Calculated properties

a-HfO<sub>2</sub> with a surface OH coverage of 6.7 per nm², trimethylgallium adsorbed on a full inhibitor layer of butanethiol (bound by BuSH + OH* → C4H9S* + H2O; 3.3 per nm²), less one molecule per cell,, A = 1.19 nm² per cell; transition-state theory on rev-vdW-DF2//r²SCAN+rVV10 (remark: not checked against measurements; one patch of a glass that a learned potential made; with estimated vibrations); activation energy for molecular desorption from the Arrhenius equation at 250 °C 0.80 eV; common logarithm of k<sub>des</sub> in s⁻¹ for the molecularly adsorbed species leaving intact at 150 °C 9.6; common logarithm of k<sub>des</sub> in s⁻¹ for the molecularly adsorbed species leaving intact at 250 °C 11.4; common logarithm of k<sub>des</sub> in s⁻¹ for the molecularly adsorbed species leaving intact at 350 °C 12.7